Computed values

- wurtzite InP in P63mc, (11-20) surface, 6.3 Å film: HSE06@PBE ionization energy 5.88 eV [measured: InP (F-43m): ionisation energy = 5.7 eV (sum of gap and electron affinity)]
- WRe2S3Se3, 2D form: DFT-PBEsol (remark: doubtful) ionization energy 4.51 eV
- B3 ZnO, (110) surface plane, 8.0 Å thick film: TPSS ionization energy 5.80 eV [measured: ZnO (P63mc): ionisation energy = 7.92 eV]
- orthorhombic SrF2, (001) surface plane, 11.1 Å thick film: DFT-PBEsol ionization energy 7.26 eV [measured: SrF2 (Fm-3m): ionisation energy = 10.96 eV (printed as work function, Fermi energy plus half the gap)]
- monoclinic In4TeSe2S in Cm, No. 8, 2D form, 2 layers thick: DFT-PBE (remark: doubtful) ionization energy 5.09 eV
- orthorhombic SiP in Cmc2_1, No. 36, 2D form, 2 layers thick: DFT-HSE06 (remark: doubtful: the result may have an error that comes from the set-up or the analysis) ionization energy 5.99 eV
- MgSb2O6 in P42/mnm, (100) surface, 7.1 Å film: DFT (LDA) ionization energy 8.49 eV
- orthorhombic Cs3HF2 in Immm, No. 71, (001) surface plane, 19.2 Å thick film: DFT-PBEsol ionization energy 2.88 eV
- BN, thin (110)-oriented layer, roughly 9 Å in thickness, outermost B sites occupied by Al: DFT-r2SCAN ionization energy 2.92 eV
- ordered InTe0.5Se0.5, 2D form: DFT-HSE06 (remark: doubtful) ionization energy 5.73 eV
- trigonal Li2ZnSi3 in P3m1, No. 156, (11-20) surface plane, 4.1 Å thick film: DFT-PBEsol ionization energy 3.60 eV
- 3C-SiC in F-43m, (110) surface, 9.2 Å film, hydrogen-capped: PBEsol+D3 ionization energy 5.01 eV